Relaxed structures from a DFT study of an O vacancy holding one H in amorphous Ga-Zn oxide (Ga:Zn = 2:1)

They can include metastable forms and reference structures, such as a clean host or a free molecule. Learned potentials proposed many of the starting structures, and made any amorphous part.

A periodic cell (Ga48HO95Zn24, net moment 1 μB), relaxed in r2SCAN:
168
Lattice="12.7984 0 0 0 12.7984 0 0 0 12.7984" pbc="T T T"
Ga 6.651 0.551 0.024
O 7.626 9.258 0.058
O 0.506 0.448 0.224
Ga 12.489 4.72 0.177
O 10.398 1.446 0.425
O 6.695 4.162 0.5
O 5.15 11.048 0.719
Ga 9.722 12.567 0.844
O 8.97 6.608 0.903
Zn 12.471 7.861 0.872
O 9.691 4.045 1.012
Ga 4.465 7.432 0.962
Ga 3.498 1.418 1.066
O 5.386 1.511 1.077
Zn 2.913 4.623 1.098
Zn 7.154 5.998 1.242
O 7.875 12.648 1.24
O 12.386 3.11 1.306
Ga 6.397 9.876 1.328
Zn 8.987 8.571 1.371
O 2.47 2.83 1.648
O 12.049 5.97 1.622
O 10.891 8.92 1.735
Ga 10.654 2.703 1.795
Ga 6.125 3.011 1.944
O 3.83 6.082 2.006
O 2.853 12.783 1.952
O 5.596 8.38 2.063
Zn 0.974 12.53 2.083
Zn 10.213 5.607 2.152
O 7.798 2.477 2.271
O 1.017 7.805 2.318
Zn 4.051 11.424 2.337
O 10.693 12.105 2.326
Ga 11.417 10.471 2.648
O 0.44 10.699 2.587
Ga 0.936 2.781 2.696
O 7.527 10.43 2.685
O 3.329 9.688 2.852
O 4.829 3.721 2.988
Ga 7.23 12.233 2.968
O 6.71 5.715 3.052
Ga 0.453 6.252 3.223
Ga 1.554 9.325 3.176
O 0.372 1.144 3.251
O 8.569 8.012 3.347
O 10.346 2.202 3.498
O 0.52 4.369 3.523
Ga 4.899 5.677 3.518
O 5.454 12.247 3.51
Zn 11.395 0.569 3.712
Zn 10.481 8.13 3.683
Ga 8.539 2.186 3.917
Ga 4.725 8.998 3.917
O 9.628 5.429 4.013
Ga 8.019 6.356 4.13
O 8.253 0.324 4.179
O 11.873 7.026 4.282
Zn 7.377 9.275 4.333
O 10.731 9.921 4.307
O 4.569 7.279 4.543
O 2.398 2.996 4.724
Ga 4.191 3.22 4.695
O 1.621 6.207 4.771
Ga 4.631 0.034 5.05
O 1.494 9.242 5.043
O 2.825 12.48 5.007
O 7.908 3.224 5.235
O 5.241 1.805 5.254
O 4.654 4.903 5.281
Ga 10.956 5.804 5.295
H 4.206 10.002 5.324
O 11.5 12.327 5.348
Ga 1.161 4.408 5.379
Zn 1.925 1.263 5.648
O 7.457 7.016 5.692
O 7.008 10.583 5.679
Zn 2.646 10.693 5.761
Zn 8.182 12.172 5.837
Ga 1.56 7.627 5.934
Ga 10.909 10.691 5.929
O 12.109 4.652 6.008
O 0.254 2.065 6.118
Ga 4.407 6.48 6.239
Ga 6.84 2.324 6.345
Ga 11.93 0.759 6.602
O 10.224 6.994 6.614
O 4.967 12.369 6.83
O 9.373 11.002 6.882
O 7.739 0.83 7.05
O 1.89 4.568 7.148
O 3.004 7.289 7.052
Ga 5.899 10.825 7.075
O 10.53 1.765 7.229
Ga 8.416 6.712 7.176
O 11.901 9.764 7.202
Zn 11.608 3.374 7.281
O 0.442 7.299 7.383
O 2.822 1.637 7.465
Ga 11.579 7.908 7.574
O 5.825 2.978 7.698
O 5.568 6.455 7.687
O 2.091 10.614 7.693
Zn 4.662 1.348 7.798
O 4.915 9.429 7.837
O 12.624 12.55 8.003
Ga 9.123 1.233 8.25
Ga 2.008 3.083 8.168
O 8.139 5.263 8.245
Ga 0.325 10.774 8.242
O 7.901 8.133 8.329
Zn 6.159 4.747 8.407
Zn 1.886 6.183 8.367
Ga 5.999 8.031 8.506
Ga 8.708 11.107 8.589
O 6.851 11.244 8.661
O 0.226 2.672 8.806
Ga 3.418 10.086 8.849
O 10.827 4.325 8.933
O 8.401 2.555 9.243
O 10.973 7.727 9.296
O 9.529 12.568 9.28
Ga 0.251 0.894 9.41
Ga 9.074 4.231 9.444
O 5.249 1.02 9.716
Ga 9.26 8.248 9.671
O 2.688 3.343 9.886
Ga 12.302 4.026 9.949
O 0.67 5.457 9.905
O 3.192 6.178 10.035
O 2.452 8.946 9.969
O 9.125 10.024 10.023
O 12.662 10.611 10.014
Ga 5.775 12.054 9.985
O 1.833 0.39 10.112
Zn 6.67 2.364 10.104
O 4.282 11.013 10.207
O 6.152 4.249 10.284
O 5.508 8.099 10.264
Zn 3.436 1.659 10.415
Zn 12.36 6.97 10.589
Zn 10.906 11.809 10.595
O 11.771 0.744 10.693
Ga 3.703 7.746 10.725
Ga 2.404 4.812 11.029
O 8.636 7.259 11.041
Ga 1.049 9.674 11.108
O 8.864 4.459 11.302
O 6.789 12.034 11.502
O 12.284 3.322 11.619
Zn 6.882 7.869 11.613
Zn 8.275 10.763 11.684
O 7.511 1.908 11.924
Ga 5.556 4.793 11.873
O 11.364 5.865 11.857
O 0.175 8.289 11.865
Ga 1.815 12.652 11.881
Ga 9.576 6.004 12.025
O 3.391 0.811 12.143
Zn 3.929 10.45 12.15
O 2.009 10.847 12.15
O 3.87 4.312 12.211
Ga 12.066 1.614 12.316
O 9.971 11.434 12.265
O 3.692 8.412 12.44
O 1.451 5.152 12.634
O 5.835 6.551 12.646
Ga 8.346 3.309 12.729

A periodic cell (Ga48HO95Zn24, net moment 1 μB), relaxed in HSE06:
168
Lattice="12.7984 0 0 0 12.7984 0 0 0 12.7984" pbc="T T T"
Ga 6.663 0.562 0.025
O 7.618 9.257 0.066
O 0.502 0.456 0.212
Ga 12.48 4.722 0.173
O 10.407 1.426 0.419
O 6.688 4.156 0.497
O 5.14 11.026 0.723
Ga 9.723 12.558 0.847
O 8.966 6.6 0.898
Zn 12.475 7.868 0.879
O 9.671 4.028 1.006
Ga 4.471 7.418 0.957
Ga 3.49 1.415 1.062
O 5.38 1.512 1.061
Zn 2.905 4.621 1.094
Zn 7.154 5.984 1.248
O 7.877 12.649 1.239
O 12.364 3.129 1.305
Ga 6.388 9.867 1.333
Zn 8.986 8.562 1.374
O 12.049 5.971 1.621
O 2.472 2.826 1.656
O 10.889 8.927 1.739
Ga 10.639 2.688 1.775
Ga 6.117 3.002 1.939
O 2.85 12.78 1.938
O 3.837 6.077 2.004
Zn 10.214 5.593 2.141
O 5.579 8.379 2.059
Zn 0.972 12.532 2.077
O 7.779 2.465 2.278
O 1.017 7.81 2.328
Zn 4.054 11.432 2.338
O 10.691 12.096 2.325
O 0.437 10.696 2.59
Ga 0.916 2.785 2.665
O 7.513 10.433 2.683
Ga 11.419 10.47 2.653
O 3.322 9.705 2.88
O 4.84 3.721 2.994
Ga 7.227 12.232 2.965
O 6.71 5.729 3.058
O 0.353 1.155 3.222
Ga 0.451 6.256 3.224
Ga 1.552 9.329 3.185
O 8.573 8.016 3.347
O 10.332 2.191 3.474
O 0.574 4.379 3.502
Ga 4.902 5.681 3.517
O 5.455 12.26 3.509
Zn 11.39 0.569 3.714
Zn 10.483 8.142 3.691
Ga 8.534 2.175 3.909
Ga 4.714 8.994 3.917
O 9.63 5.442 4.008
Ga 8.025 6.363 4.129
O 8.246 0.318 4.176
O 11.864 7.017 4.273
Zn 7.372 9.281 4.333
O 10.75 9.924 4.315
O 4.568 7.279 4.544
Ga 4.203 3.228 4.698
O 2.417 3.007 4.769
O 1.607 6.217 4.778
O 1.501 9.243 5.048
O 2.835 12.493 5.025
Ga 4.637 0.04 5.05
O 7.922 3.21 5.232
O 5.244 1.811 5.261
O 4.656 4.912 5.275
Ga 10.96 5.797 5.288
H 4.233 10.009 5.344
Ga 1.177 4.418 5.372
O 11.481 12.33 5.356
Zn 1.95 1.281 5.688
O 7.481 7.019 5.692
O 7.013 10.583 5.691
Zn 2.647 10.701 5.768
Zn 8.181 12.173 5.839
Ga 1.563 7.631 5.939
Ga 10.908 10.692 5.936
O 12.11 4.628 5.97
O 0.253 2.04 6.134
Ga 4.41 6.483 6.236
Ga 6.853 2.323 6.341
Ga 11.926 0.745 6.613
O 10.237 6.978 6.618
O 4.982 12.376 6.823
O 9.375 10.998 6.888
O 7.755 0.837 7.048
O 3.005 7.281 7.045
Ga 5.895 10.827 7.074
O 10.541 1.758 7.246
O 1.871 4.567 7.158
Ga 8.427 6.709 7.175
O 11.902 9.761 7.201
Zn 11.633 3.363 7.271
O 0.443 7.309 7.383
O 2.833 1.649 7.503
Ga 11.58 7.907 7.575
O 5.846 2.979 7.692
O 5.571 6.459 7.679
O 2.095 10.611 7.704
Zn 4.68 1.353 7.793
O 4.922 9.434 7.85
O 12.63 12.538 8.004
Ga 2.009 3.094 8.182
O 8.152 5.263 8.243
Ga 0.329 10.764 8.244
Ga 9.129 1.235 8.253
O 7.902 8.119 8.332
Zn 6.173 4.75 8.407
Zn 1.878 6.182 8.365
Ga 6.001 8.027 8.502
Ga 8.697 11.113 8.586
O 6.846 11.261 8.658
O 0.234 2.666 8.816
O 10.837 4.311 8.929
Ga 3.423 10.09 8.857
O 8.411 2.555 9.248
O 10.965 7.736 9.291
O 9.525 12.566 9.275
Ga 0.256 0.886 9.402
Ga 9.088 4.226 9.432
O 5.248 1.021 9.717
Ga 9.257 8.255 9.669
O 2.678 3.348 9.899
O 0.658 5.453 9.913
Ga 12.306 4.017 9.95
O 3.17 6.187 10.035
O 2.463 8.955 9.979
O 9.098 10.024 10.015
O 12.666 10.598 10.009
Ga 5.775 12.06 9.989
O 1.827 0.381 10.113
Zn 6.672 2.37 10.097
O 4.292 11.013 10.208
O 6.145 4.252 10.287
O 5.508 8.084 10.257
Zn 3.424 1.649 10.402
Zn 12.348 6.969 10.597
Zn 10.895 11.812 10.597
O 11.778 0.735 10.682
Ga 3.705 7.744 10.719
Ga 2.397 4.819 11.03
O 8.641 7.273 11.044
Ga 1.048 9.673 11.108
O 8.862 4.472 11.288
O 6.782 12.044 11.508
O 12.265 3.318 11.619
Zn 6.881 7.867 11.613
Zn 8.266 10.762 11.69
O 7.513 1.916 11.923
Ga 5.555 4.797 11.873
O 11.353 5.864 11.864
O 0.176 8.291 11.866
Ga 1.811 12.653 11.88
Ga 9.569 6.011 12.019
O 3.369 0.828 12.142
Zn 3.921 10.436 12.149
O 2.003 10.85 12.142
O 3.867 4.347 12.208
Ga 12.059 1.606 12.297
O 9.963 11.432 12.265
O 3.701 8.394 12.435
O 1.44 5.136 12.63
O 5.845 6.546 12.648
Ga 8.335 3.327 12.706
